- Al(N(CH3)2)(Me-amd) adsorbed on Al/Ru-terminated RuAl(110), Me-amd: N,N'-dimethylacetamidinate: rev-vdW-DF2 intra-adsorbate C–C bond length 1.49 angstrom